Computed values

We ran HSEsol on a two-dimensional crystal of CrNbS4 and found that its largest atomic spin magnetic moment is 2.912 μ_B.